MgSn2S3 (space group Immm, no. 71), lattice fixed to that of MgPb2S3; B1WC; theoretical lowest direct band-gap energy E_dir: 1.367 eV
TlSbF6 (space group C2/m); TASK; theoretical lowest direct band-gap energy E_dir: 5.982 eV
ordered In0.25Al0.75As (space group P-43m, no. 215); DD-r2SCANH; theoretical lowest direct band-gap energy E_dir: 2.312 eV
InAl2As3 (space group I-4m2, no. 119); r²SCAN; theoretical lowest direct band-gap energy E_dir: 1.578 eV